DFT results

We ran HSE06 on r2SCAN+rVV10 geometries on an unsupported 6-cation-layer (100) slab cleaved from ferroelectric o-HfO<sub>2</sub> (Pca21) (polar axis c, with 2 HCl taken up on each face per 25 Å² cell) (remark: this method missed its lab check; sensitive to the arrangement of H; the k-mesh can miss a band edge) and found that its ionisation energy (from the bulk band edge, mean of both faces) is 9.57 eV.
When a free-standing (110) film of 8 cation layers cut from monoclinic (P21/c) ZrO2 (with 4 H2O taken up on each face per 39 Å² cell) is calculated with one-shot HSE06 on r2SCAN+rVV10 orbitals and geometries (remark: this method missed its lab check; some molecules are loosely bound and turn easily; sensitive to the arrangement of H; the k-mesh can miss a band edge), the ionisation energy (from the bulk band edge, mean of both faces) is 7.53 eV.
We ran r2SCAN+rVV10 on a free-standing (101) film of 3 cation layers cut from tetragonal (P42/nmc) Hf0.5Zr0.5O2 (indexed on a 3.6 × 3.6 × 5.2 Å cell, Hf and Zr in alternate planes, with 4 H2O taken up on each face per 45 Å² cell) (remark: not checked against measurements; it may have no barrier to the lower form; sensitive to the arrangement of H; only metastable; the k-mesh can miss a band edge) and found that its ionisation energy (face with the higher vacuum level) is 5.92 eV, its ionisation energy (face with the lower vacuum level) is 5.89 eV, its electron affinity (face with the higher vacuum level) is 1.07 eV, its electron affinity (face with the lower vacuum level) is 1.04 eV and its calculated band gap (counting any surface states) is 4.8 eV.